First-principles data

vanadium palladium telluride (VPdTe4) in Cm, #8 was studied in rev-vdW-DF2, where its net magnetic moment μ equals 0.13 μB/atom.
Within HSE06 hybrid DFT, Co4NiPt4Cu in Cm (at 4.5 GPa) is found to have a net magnetic moment μ of 1.02 μB/atom.
Within vdW-DF-cx, barium lanthanum manganese sulfide (BaLaMn2S5) in P4/mmm, #123 ((001)-plane biaxial strain: +0.75%) is found to have a net magnetic moment μ of 0.94 μB/atom.
Fe2NiB in I-4 (-0.5% uniaxial strain along [001]) was studied in DFT (PBEsol), where its net magnetic moment μ equals 0.95 μB/atom.
Within PBEsol+SOC, NaPbMnH6 in F-43m is found to have a net magnetic moment μ of 0.22 μB/atom.
Within PBE+U, TaRuMn2O8 in Imm2 is found to have a net magnetic moment μ of 0.25 μB/atom.
Within WC, the Mg-Fe-Sn compound MgFeSn in P4/nmm, #129 (90° spin spiral) is found to have a net magnetic moment μ of 0.00 μB/atom.
Within r2SCAN meta-GGA, magnesium chromium fluoride (MgCrF5) in C2/c, #15 (at the lattice parameters of MnCrF5) is found to have a net magnetic moment μ of 0.43 μB/atom.